First-principles data

r2SCAN+rVV10 run on wurtzite-type AlN with lithium substituted on 12.5% and phosphorus on 12.5% of the cation sites, σ = 0, Al₃₆Li₆P₆N₄₈ SQS (one configuration), homogeneous P reversal, wurtzite → h-BN-like → inverted wurtzite (remark: this method missed its lab check; real films switch at far lower fields) finished: intrinsic coercive field from the maximum slope of the switching path, forward = 20.7 MV/cm, theoretical intrinsic coercivity from the steepest slope of the polarization-reversal path, backward = 27.9 MV/cm
r2SCAN+rVV10 run on polar orthorhombic (Pca21) HfO2 with Gd on 6.25% of the cation sites and compensating vacancies on 1.56% of the O sites, (111) film at -1% biaxial strain, one quasi-random Hf30Gd2O63 cell, uniform polarization reversal with the polar and spacer layers swapping roles (remark: this method missed its lab check; real films switch at far lower fields) finished: intrinsic coercive field from the maximum slope of the switching path, forward = 14.3 MV/cm, theoretical intrinsic coercivity from the steepest slope of the polarization-reversal path, backward = 11.0 MV/cm
DFT (LDA) run on polar orthorhombic (Pca21) ZrO2 with Ca on 6.25% of the cation sites and Mo on 6.25% of the cation sites, stress-free, one quasi-random Zr28Ca2Mo2O64 cell, uniform polarization reversal with oxygen crossing the cation planes, through Pbcm (remark: the same calculation in r2SCAN+rVV10 missed its lab check; real films switch at far lower fields) finished: intrinsic coercive field from the maximum slope of the switching path, forward = 14.3 MV/cm, theoretical intrinsic coercivity from the steepest slope of the polarization-reversal path, backward = 14.4 MV/cm
DFT (r2SCAN) run on polar Pca2₁ phase of HfO₂ with 12.5 cat.% Al and compensating vacancies on 3.12% of O sites, film orientation (111), biaxial strain 0%, one Hf₂₈Al₄O₆₂ SQS, switching path: uniform, polar ↔ spacer layer swap (remark: the same calculation in r2SCAN+rVV10 missed its lab check; a more distorted form of the stress-free polar phase is lower; another path to the same state is lower; real films switch at far lower fields) finished: intrinsic coercive field from the maximum slope of the switching path, forward = 6.8 MV/cm, theoretical intrinsic coercivity from the steepest slope of the polarization-reversal path, backward = 9.8 MV/cm
r2SCAN+rVV10 run on polar orthorhombic (Pca21) HfO2 with Ce on 12.5% of the cation sites, (001) film at 0% biaxial strain, one quasi-random Hf28Ce4O64 cell, uniform polarization reversal through the tetragonal structure (remark: this method missed its lab check; real films switch at far lower fields) finished: intrinsic coercive field from the maximum slope of the switching path, forward = 14.3 MV/cm, theoretical intrinsic coercivity from the steepest slope of the polarization-reversal path, backward = 13.8 MV/cm
DFT-PBEsol run on polar orthorhombic (Pca21) ZrO2, (101) film at +3% biaxial strain, uniform polarization reversal through the tetragonal structure (remark: the same calculation in r2SCAN+rVV10 missed its lab check; the tetragonal structure is distorted; real films switch at far lower fields) finished: intrinsic coercive field from the maximum slope of the switching path, forward = 6.0 MV/cm, theoretical intrinsic coercivity from the steepest slope of the polarization-reversal path, backward = 8.4 MV/cm
DFT-PBEsol run on Hf₀.₅Zr₀.₅O₂:(Y,W) in the polar Pca2₁ phase, on 6.25% and 3.12% of cation sites respectively, zero stress, single Zr₁₅Hf₁₄Y₂WO₆₄ SQS cell, homogeneous polarization switching with polar and spacer layers interchanged (remark: the same calculation in r2SCAN+rVV10 missed its lab check; real films switch at far lower fields) finished: intrinsic coercive field from the maximum slope of the switching path, forward = 11.2 MV/cm, theoretical intrinsic coercivity from the steepest slope of the polarization-reversal path, backward = 11.1 MV/cm
DFT (r2SCAN) run on wurtzite-type GaN with strontium substituted on 4.17% and tin on 4.17% of the cation sites, σ = 0, Ga₄₄Sr₂Sn₂N₄₈ SQS (one configuration), homogeneous P reversal, wurtzite → h-BN-like → inverted wurtzite (remark: the same calculation in r2SCAN+rVV10 missed its lab check; real films switch at far lower fields) finished: intrinsic coercive field from the maximum slope of the switching path, forward = 37.7 MV/cm, theoretical intrinsic coercivity from the steepest slope of the polarization-reversal path, backward = 37.2 MV/cm
r2SCAN+rVV10 run on wurtzite ZnO containing 8.33 at.% calcium relative to total cations, -1% biaxially strained (0001) film, disorder represented by a single Zn₄₄Ca₄O₄₈ SQS, concerted polarization flip through the flat-layered hexagonal structure (remark: this method missed its lab check; real films switch at far lower fields) finished: intrinsic coercive field from the maximum slope of the switching path, forward = 31.8 MV/cm, theoretical intrinsic coercivity from the steepest slope of the polarization-reversal path, backward = 31.7 MV/cm
DFT (LDA) run on polar Pca2₁ phase of HfO₂ with 6.25 cat.% Sc and compensating vacancies on 1.56% of O sites, biaxially strained (+1%) (111) film, single Hf₃₀Sc₂O₆₃ SQS, coherent polarization reversal through the tetragonal structure (remark: the same calculation in r2SCAN+rVV10 missed its lab check; the tetragonal structure is distorted; real films switch at far lower fields) finished: intrinsic coercive field from the maximum slope of the switching path, forward = 14.5 MV/cm, theoretical intrinsic coercivity from the steepest slope of the polarization-reversal path, backward = 14.0 MV/cm
r2SCAN+rVV10 run on polar Pca2₁ phase of HfO₂ with 6.25 cat.% Lu and compensating vacancies on 1.56% of O sites, film orientation (111), biaxial strain 0%, one Hf₃₀Lu₂O₆₃ SQS, switching path: uniform, polar ↔ spacer layer swap (remark: this method missed its lab check; real films switch at far lower fields) finished: intrinsic coercive field from the maximum slope of the switching path, forward = 15.2 MV/cm, theoretical intrinsic coercivity from the steepest slope of the polarization-reversal path, backward = 13.4 MV/cm
r2SCAN+rVV10 run on polar orthorhombic (Pca21) ZrO2 with Er on 6.25% of the cation sites and compensating vacancies on 1.56% of the O sites, (111) film at +2% biaxial strain, one quasi-random Zr30Er2O63 cell, uniform polarization reversal with the polar and spacer layers swapping roles (remark: this method missed its lab check; real films switch at far lower fields) finished: intrinsic coercive field from the maximum slope of the switching path, forward = 5.0 MV/cm, theoretical intrinsic coercivity from the steepest slope of the polarization-reversal path, backward = 3.2 MV/cm
DFT (LDA) run on polar Pca2₁ phase of HfO₂ with 6.25 cat.% La and compensating vacancies on 1.56% of O sites, film orientation (111), biaxial strain -2%, one Hf₃₀La₂O₆₃ SQS, switching path: uniform, polar ↔ spacer layer swap (remark: the same calculation in r2SCAN+rVV10 missed its lab check; real films switch at far lower fields) finished: intrinsic coercive field from the maximum slope of the switching path, forward = 7.6 MV/cm, theoretical intrinsic coercivity from the steepest slope of the polarization-reversal path, backward = 7.1 MV/cm
DFT (LDA) run on wurtzite-type GaN with zinc substituted on 8.33% and hafnium on 8.33% of the cation sites, -2% biaxially strained (0001) film, disorder represented by a single Ga₄₀Zn₄Hf₄N₄₈ SQS, concerted polarization flip through the flat-layered hexagonal structure (remark: the same calculation in r2SCAN+rVV10 missed its lab check; real films switch at far lower fields) finished: intrinsic coercive field from the maximum slope of the switching path, forward = 45.8 MV/cm, theoretical intrinsic coercivity from the steepest slope of the polarization-reversal path, backward = 44.1 MV/cm
r2SCAN+rVV10 run on polar orthorhombic (Pca21) ZrO2 with Y on 6.25% of the cation sites and W on 3.12% of the cation sites, stress-free, one quasi-random Zr29Y2WO64 cell, uniform polarization reversal with oxygen crossing the cation planes, through Pbcm (remark: this method missed its lab check; real films switch at far lower fields) finished: intrinsic coercive field from the maximum slope of the switching path, forward = 14.0 MV/cm, theoretical intrinsic coercivity from the steepest slope of the polarization-reversal path, backward = 14.0 MV/cm
DFT (LDA) run on polar Pca2₁ phase of HfO₂ with 12.5 cat.% Sc and compensating vacancies on 3.12% of O sites, (001) layer under equibiaxial strain of 0%, one Hf₂₈Sc₄O₆₂ special quasi-random cell, domain-wall-free switching through Pbcm with oxygen displaced across the cation layers (remark: the same calculation in r2SCAN+rVV10 missed its lab check; real films switch at far lower fields) finished: intrinsic coercive field from the maximum slope of the switching path, forward = 17.4 MV/cm, theoretical intrinsic coercivity from the steepest slope of the polarization-reversal path, backward = 17.2 MV/cm
DFT (r2SCAN) run on HfO₂:(Ca,Nb) in the polar Pca2₁ phase, on 6.25% and 12.5% of cation sites respectively, zero external stress, single Hf₂₆Nb₄Ca₂O₆₄ SQS cell, concerted ferroelectric switching by O migration across the cation layers via Pbcm (remark: the same calculation in r2SCAN+rVV10 missed its lab check; real films switch at far lower fields) finished: intrinsic coercive field from the maximum slope of the switching path, forward = 17.6 MV/cm, theoretical intrinsic coercivity from the steepest slope of the polarization-reversal path, backward = 21.1 MV/cm
DFT-PBEsol run on polar Pca2₁ phase of Hf₀.₅Zr₀.₅O₂ with 3.12 cat.% Ba and compensating vacancies on 1.56% of O sites, film orientation (001), biaxial strain +2%, one Zr₁₆Hf₁₅BaO₆₃ SQS, switching path: uniform, polar ↔ spacer layer swap (remark: the same calculation in r2SCAN+rVV10 missed its lab check; real films switch at far lower fields) finished: intrinsic coercive field from the maximum slope of the switching path, forward = 16.7 MV/cm, theoretical intrinsic coercivity from the steepest slope of the polarization-reversal path, backward = 17.2 MV/cm
DFT (r2SCAN) run on polar Pca2₁ phase of Hf₀.₇₅Zr₀.₂₅O₂ with 6.25 cat.% Gd and compensating vacancies on 1.56% of O sites, zero stress, single Hf₂₃Zr₇Gd₂O₆₃ SQS, homogeneous polarization switching via the tetragonal phase (remark: the same calculation in r2SCAN+rVV10 missed its lab check; the tetragonal structure is distorted; real films switch at far lower fields) finished: intrinsic coercive field from the maximum slope of the switching path, forward = 13.5 MV/cm, theoretical intrinsic coercivity from the steepest slope of the polarization-reversal path, backward = 9.7 MV/cm
r2SCAN+rVV10 run on ZrO₂:Ce (Pca2₁, Ce on 6.25% of cation sites), film orientation (111), biaxial strain +1%, one Zr₃₀Ce₂O₆₄ SQS, switching path: uniform, polar ↔ spacer layer swap (remark: this method missed its lab check; real films switch at far lower fields) finished: intrinsic coercive field from the maximum slope of the switching path, forward = 8.1 MV/cm, theoretical intrinsic coercivity from the steepest slope of the polarization-reversal path, backward = 8.1 MV/cm
r2SCAN+rVV10 run on ZrO₂:(Al,W) in the polar Pca2₁ phase, on 6.25% and 3.12% of cation sites respectively, zero stress, single Zr₂₉Al₂WO₆₄ SQS, homogeneous polarization switching via the tetragonal phase (remark: this method missed its lab check; the tetragonal structure is distorted; real films switch at far lower fields) finished: intrinsic coercive field from the maximum slope of the switching path, forward = 9.0 MV/cm, theoretical intrinsic coercivity from the steepest slope of the polarization-reversal path, backward = 6.1 MV/cm
r2SCAN+rVV10 run on polar Pca2₁ phase of ZrO₂ with 6.25 cat.% Lu and compensating vacancies on 1.56% of O sites, (111) layer under equibiaxial strain of 0%, one Zr₃₀Lu₂O₆₃ special quasi-random cell, domain-wall-free switching through Pbcm with oxygen displaced across the cation layers (remark: this method missed its lab check; real films switch at far lower fields) finished: intrinsic coercive field from the maximum slope of the switching path, forward = 15.9 MV/cm, theoretical intrinsic coercivity from the steepest slope of the polarization-reversal path, backward = 14.6 MV/cm
DFT-PBEsol run on polar Pca2₁ phase of ZrO₂ with 3.12 cat.% Be and compensating vacancies on 1.56% of O sites, (111) layer under equibiaxial strain of 0%, one Zr₃₁BeO₆₃ special quasi-random cell, domain-wall-free switching through Pbcm with oxygen displaced across the cation layers (remark: the same calculation in r2SCAN+rVV10 missed its lab check; real films switch at far lower fields) finished: intrinsic coercive field from the maximum slope of the switching path, forward = 23.3 MV/cm, theoretical intrinsic coercivity from the steepest slope of the polarization-reversal path, backward = 13.7 MV/cm
DFT (LDA) run on wurtzite AlN co-doped with Ti on 2.08% of cation sites and C on 2.08% of anion sites, σ = 0, Al₄₇TiCN₄₇ SQS (one configuration), homogeneous P reversal, wurtzite → h-BN-like → inverted wurtzite (remark: the same calculation in r2SCAN+rVV10 missed its lab check; real films switch at far lower fields) finished: intrinsic coercive field from the maximum slope of the switching path, forward = 26.5 MV/cm, theoretical intrinsic coercivity from the steepest slope of the polarization-reversal path, backward = 25.4 MV/cm
r2SCAN+rVV10 run on HfO₂:(Ca,W) in the polar Pca2₁ phase, on 6.25% and 6.25% of cation sites respectively, zero stress, single Hf₂₈Ca₂W₂O₆₄ SQS, homogeneous polarization switching via the tetragonal phase (remark: this method missed its lab check; real films switch at far lower fields) finished: intrinsic coercive field from the maximum slope of the switching path, forward = 11.0 MV/cm, theoretical intrinsic coercivity from the steepest slope of the polarization-reversal path, backward = 12.5 MV/cm
DFT-PBEsol run on wurtzite-type Al₀.₆₇Sc₀.₃₃N with calcium substituted on 2.08% and silicon on 2.08% of the cation sites, σ = 0, Al₃₀Sc₁₆SiCaN₄₈ SQS (one configuration), homogeneous P reversal, wurtzite → h-BN-like → inverted wurtzite (remark: the same calculation in r2SCAN+rVV10 missed its lab check; real films switch at far lower fields) finished: intrinsic coercive field from the maximum slope of the switching path, forward = 9.6 MV/cm, theoretical intrinsic coercivity from the steepest slope of the polarization-reversal path, backward = 9.5 MV/cm
r2SCAN+rVV10 run on Hf₀.₅Zr₀.₅O₂:(Ba,Nb) in the polar Pca2₁ phase, on 6.25% and 12.5% of cation sites respectively, zero external stress, single Hf₁₃Zr₁₃Nb₄Ba₂O₆₄ SQS cell, concerted ferroelectric switching by O migration across the cation layers via Pbcm (remark: this method missed its lab check; real films switch at far lower fields) finished: intrinsic coercive field from the maximum slope of the switching path, forward = 12.4 MV/cm, theoretical intrinsic coercivity from the steepest slope of the polarization-reversal path, backward = 14.0 MV/cm
DFT-PBEsol run on polar Pca2₁ phase of HfO₂ with 6.25 cat.% Y and compensating vacancies on 1.56% of O sites, (111) layer under equibiaxial strain of 0%, one Hf₃₀Y₂O₆₃ special quasi-random cell, domain-wall-free switching through Pbcm with oxygen displaced across the cation layers (remark: the same calculation in r2SCAN+rVV10 missed its lab check; real films switch at far lower fields) finished: intrinsic coercive field from the maximum slope of the switching path, forward = 19.3 MV/cm, theoretical intrinsic coercivity from the steepest slope of the polarization-reversal path, backward = 18.6 MV/cm
DFT (r2SCAN) run on ZrO₂:(Ca,W) in the polar Pca2₁ phase, on 3.12% and 3.12% of cation sites respectively, zero external stress, single Zr₃₀CaWO₆₄ SQS cell, concerted ferroelectric switching by O migration across the cation layers via Pbcm (remark: the same calculation in r2SCAN+rVV10 missed its lab check; real films switch at far lower fields) finished: intrinsic coercive field from the maximum slope of the switching path, forward = 15.2 MV/cm, theoretical intrinsic coercivity from the steepest slope of the polarization-reversal path, backward = 15.8 MV/cm
DFT (LDA) run on ZrO₂:(Ba,W) in the polar Pca2₁ phase, on 3.12% and 3.12% of cation sites respectively, zero stress, single Zr₃₀BaWO₆₄ SQS, homogeneous polarization switching via the tetragonal phase (remark: the same calculation in r2SCAN+rVV10 missed its lab check; real films switch at far lower fields) finished: intrinsic coercive field from the maximum slope of the switching path, forward = 8.7 MV/cm, theoretical intrinsic coercivity from the steepest slope of the polarization-reversal path, backward = 9.2 MV/cm
r2SCAN+rVV10 run on wurtzite AlN with Ga on 4.17% of the cation sites and Gd on 4.17% of the cation sites, stress-free, one quasi-random Al44Ga2Gd2N48 cell, uniform polarization reversal through the layered hexagonal structure (remark: this method missed its lab check; real films switch at far lower fields) finished: intrinsic coercive field from the maximum slope of the switching path, forward = 32.2 MV/cm, theoretical intrinsic coercivity from the steepest slope of the polarization-reversal path, backward = 32.3 MV/cm
r2SCAN+rVV10 run on polar Pca2₁ phase of ZrO₂ with 3.12 cat.% Zn and compensating vacancies on 1.56% of O sites, (001) layer under equibiaxial strain of 0%, one Zr₃₁ZnO₆₃ special quasi-random cell, domain-wall-free switching through Pbcm with oxygen displaced across the cation layers (remark: this method missed its lab check; real films switch at far lower fields) finished: intrinsic coercive field from the maximum slope of the switching path, forward = 13.6 MV/cm, theoretical intrinsic coercivity from the steepest slope of the polarization-reversal path, backward = 13.5 MV/cm